* single Co adatom on Ta(110) with Al in a quarter of its top layer: r2SCAN+rVV10 (remark: the added element's arrangement is assumed) closest Ta separation at the diffusion saddle point (lowest-barrier hop) 2.40 Å, saddle-point height over the outermost atom of the clean surface, lowest-energy hopping path 1.80 Å, q_Bader(TS), lowest-barrier hop -0.45 e, magnitude of the adatom's Hirshfeld magnetic moment (spin only) at the easiest hop's transition state 1.90 μB